1. Y6RhZn5 (space group No. 65), (010) face, 14.8-Å-thick slab: r²SCAN average nearest-neighbor distance 2.960 Å, distance between the top and bottom atomic planes of the slab 12.47 Å, minimum interatomic distance 2.831 Å
2. Cr8Ru5, thin film exposing the (10-11) face, approx. thickness 8 Å, Ta instead of the outermost Cr: GGA-PBEsol average nearest-neighbor distance 2.380 Å, thickness excluding van der Waals radii 7.641 Å, substituent–host NN distance in the slab 2.552 Å